First-principles data

[B3LYP-D4/C-PCM] first transition state in the aqueous cleavage of the Si-N bond of Si(NHSiH3)F2-NHSiH3 (a cluster model of silicon nitride) by HO2⁻ (keeping its O-O bond), 3 further explicit waters, etchant at 1 mol/L, associative path; at this point: Si-O forms: Si-N distance (bond to the leaving group) = 1.688 Å, magnitude of the imaginary frequency = 58 cm-1, Si-O distance (forming bond) = 2.832 Å, angle between the forming bond and the bond to the leaving group = 74 degrees
[rev-vdW-DF2] α-cristobalite SiO2(101) with a single-silanol density of 4.9 nm⁻², band of the Si-O stretch of OH bonded to Si (mixed with the motion of the slab's own bonds; the lower in wavenumber of 2 such; one mode per cell) at the reacting site after the step O-SiMe3* + HfCl4 → O-HfCl3* + SiMe3Cl (earlier: SiMe3(NMe2) binds at O-H and loses NMe2 as HNMe2), computational cell 1.6 nm² in area (remark: such values missed their lab check in r2SCAN+rVV10; the product may have lower forms): harmonic wavenumber = 903 cm-1
[DFT-HSE06] Mg_Ga-H complex near the a-HfO2/a-InGa3Zn2O8 interface, 2.9 Å into the a-InGa3Zn2O8 from interface 1 (remark: one site in one model; its depth differs with its charge; not checked against measurements): binding energy (positive if bound) relative to interstitial H 4.9 Å into the amorphous InGa3Zn2O8 (Fermi level at the VBM of amorphous InGa3Zn2O8) = -0.01 eV
[DFT-r2SCAN] indium zinc oxide (amorphous, 1 In per 3 Zn), Zn atom (bonded to 4 O; 3.22 Å from the defect) at an O vacancy (charge +2; the missing O was bonded to 2 In and 2 Zn; nearest metals Zn at 2.1 Å, Zn at 2.5 Å, In at 2.5 Å, Zn at 2.9 Å and In at 2.9 Å) (remark: not checked against measurements; a learned potential made the glass; includes a lasting rearrangement of the glass; without the cell's charged background, about 0.2 eV higher per unit of positive charge; with the core hole its sign may differ): initial-state Zn 1s binding-energy shift (relative to its element's mean in the defect-free film) = 0.15 eV, initial-state Zn 1s binding-energy shift (relative to the same atom without the defect) = 0.32 eV
[RPBE] N migration along the Σ9 (221)[1-10] symmetrical tilt grain boundary in fcc Cu (remark: the same calculation in r2SCAN missed its lab check): migration barrier of the interstitial N (along [1-10]) = 0.21 eV, migration barrier of the interstitial N (along [11-4]) = 0.81 eV
[HSE06 on r2SCAN geometries] amorphous In-Ga-Zn oxide (In:Ga:Zn = 4:1:1), O atom (bonded to 3 In; 3.03 Å from the defect) at an O vacancy (charge 0; the missing O was bonded to 4 In; nearest metals In at 1.9 Å, In at 2.2 Å, In at 2.3 Å, In at 2.7 Å and In at 3.9 Å) (remark: such values missed their lab check; a learned potential made the glass): quadrupole coupling C_Q of ¹⁷O = 5.58 MHz
[rev-vdW-DF2] gaseous Tb(bipy)(hfac)3, from the crystal with space group P-1, 4 formula units per primitive cell, an ordered model of a disordered crystal: dipole moment = 10.69 D, mean Tb-O bond length = 2.334 Å, mean Tb-N bond length = 2.527 Å
[G0W0@ωB97X-D3(BJ)//ωB97X-D3(BJ)] gaseous Sb(OMe)2, name: dimethoxoantimony (remark: not checked against measurements): binding energy of occupied level 19 (counted from the highest, with levels of like energy grouped) = 30.7 eV
[PBEsol on HSE06 geometries] tetragonal SrTiO3, Os substituting for Ti, charge -1, spin 1/2, about C4h symmetry, nucleus: Ti with 6 O at 1.90 to 1.99 Å, 3.89 Å from the atom with the most spin, mean of 4 alike (remark: hardly checked against measurements for such a metal; some of the distortion may be the host's own): isotropic ⁴⁷Ti hyperfine coupling a = 1.29 MHz, axial ⁴⁷Ti hyperfine coupling b (A∥ = a + 2b) = 0.51 MHz
[harmonic transition-state theory on RPBE//rev-vdW-DF2] the reaction CH3OH* → CH2OH* + H* on Ru(10-15) precovered with 2.4 Me-amd per nm², 1.69 nm² cell, Me-amd: N,N'-dimethylacetamidinate (remark: any barrier to entering the layer is left out): log10 of the reaction probability per collision from the gas (300 °C, if the layer doesn't block it) = -13.0
[ωB97X-D3(BJ)] gas-phase oxidative addition of SiH4 to the iridium complex Ir(hfac)(CO)2, yielding IrH(SiH3)(hfac)(CO)2, hfac: hexafluoroacetylacetonate: Si-H distance (broken bond, in the product) = 2.65 Å, Si-H Mayer bond order (broken bond, in the product) = 0.07, Ir-Si distance (new bond in the product) = 2.36 Å, Ir-Si Mayer bond order (new bond in the product) = 0.94, Ir-H distance (new bond in the product) = 1.61 Å, Ir-H Mayer bond order (new bond in the product) = 0.82
[B3LYP-D4/C-PCM] third transition state in the aqueous cleavage of the Si-N bond of Si(OSi(OH)3)(OH)2-NHSiH3 (a cluster model of nitride with silica on it) by F⁻ with NH4⁺, 3 further explicit waters, etchant at 1 mol/L, its parts already together, associative path; at this point: H transfer: Si-N distance (bond to the leaving group) = 2.049 Å, magnitude of the imaginary frequency = 789 cm-1
[r2SCAN+rVV10//rev-vdW-DF2] overall reaction TiF4(g) + 8 SiH2I2(g) = TiSi2(s) + 4 SiI4(g) + 2 SiF2(g) + 8 H2(g) (remark: this method missed its lab check, putting depositions too far uphill): electronic reaction energy = 2.41 eV, reaction free energy with each gas at 1 bar (200 °C) = 0.01 eV, reaction free energy with each gas at 1 bar (300 °C) = -0.42 eV, reaction free energy with each gas at 1 bar (400 °C) = -0.87 eV
[PBEsol on r2SCAN geometries] Bi interstitial in a-Ni50Ta50, initially placed in the largest voids and relaxed, averaged over sites (remark: the same calculation in r2SCAN missed its lab check; a learned potential made the glass; single hops understate the barrier to diffusion): barrier of the easiest single hop = 1.63 eV
[DFT-r2SCAN] TaN [P-6m2], cleavage through a sheet of B on N sites in the (10-10) plane, WC-type structure, 2.95 B per nm² or 1 per 4 primitive cells of the plane, neutral cell, cut between atomic planes 1.70 Å apart, with N outermost on one side and Ta on the other (remark: r2SCAN probably overstates the clean faces' magnetism; the guest affects this cut only indirectly): largest atomic magnetic moment (at a rigid opening of 1.4 Å) = 0.50 μB, largest atomic magnetic moment (at a rigid opening of 2.2 Å) = 0.60 μB, largest atomic magnetic moment (rigidly separated, far apart) = 0.11 μB
[LAK on r2SCAN geometries] amorphous InGaZnO4, In atom (neighbours O at 2.08, 2.12, 2.15 and 2.16 Å; nearest metal Zn at 3.12 Å; 2.91 Å from the defect) with the most spin in its sphere at an O vacancy holding one H (charge 0; as H on metal; the missing O was bonded to 3 In; nearest metals In at 2.0 Å, In at 2.2 Å, In at 2.3 Å, Zn at 3.1 Å and In at 3.1 Å) (remark: not checked against measurements; a learned potential made the glass; the structure isn't a minimum in HSE06; it may ionize in a larger cell; the isotropic part lacks core polarization; this form is never the stable one in HSE06): isotropic ¹¹⁵In hyperfine coupling = 2417 MHz, principal ¹¹⁵In hyperfine value (smallest in size) = 2342 MHz, principal ¹¹⁵In hyperfine value (middle in size) = 2345 MHz, principal ¹¹⁵In hyperfine value (largest in size) = 2563 MHz